Computed values

At the DFT-PBEsol level, TaSnSe2 (P63/mmc) shows a bulk modulus B of 69 GPa.
According to DFT-PBEsol, a phosphorus dopant on a silicon site (P_Si) (site 1 of 6) in ordered Si1.5Ge0.5C (P1) (1 out of 12) has a substitutional energy of 1.26 eV.
At the HISS level, the BeCdSe2(100) surface (Pna21) (slab thickness = 13.5 Å) shows an E_vac − E_VBM of 6.71 eV.
At the DFT-r2SCAN level, the MgMnP(100) surface (P4/nmm) (slab thickness = 3.7 Å) shows a net magnetic moment μ of 1.33 μB/atom.
According to DFT-PBEsol, Cu5Sn (Cmmm) has a N(E) within ~0.2 eV of EF of 0.291 states/eV per atom.
At the r2SCAN+rVV10 level, the CeOsSi3(100) surface (I4mm) (slab thickness = 8.3 Å) shows a WF of 4.29 eV.
According to DD-r2SCANH, a sulfur dopant on an iodine site (S_I) in Bi2Se2ClI (P3m1) (1 out of 4) has a calculated widest DOS gap near the Fermi level EF of 1.073 eV, a total magnetic moment per cell of 1 μ_B and a largest on-site spin moment of 0.258 μ_B.
According to DFT-r2SCAN, a sheet of Bi2Sb2TeSe5 has a mixing enthalpy ΔH_mix with respect to BiSbTe3 and BiSbSe3 in the same 2D structure of 24.29 meV/atom.
At the DFT-r2SCAN level, the ZrCuGe(001) surface (Pnma) (slab thickness = 7.3 Å) shows a N(E) within ~0.2 eV of EF of 0.718 states/eV per atom.
According to N12, the (010) surface of Ca2ZnNAs (P21/m) (7.6 Å film) has an E_vac − E_VBM of 3.47 eV.
According to r2SCAN+D3(BJ), a sheet of AgInP2Se6 (P-31c) (4 layers) has an E_vac − E_VBM of 5.62 eV.
According to DFT-r2SCAN, Ti4CrGa3 (I4/mmm) has a length of lattice vector a of 4.338 Å and a lattice parameter c of 12.76 Å.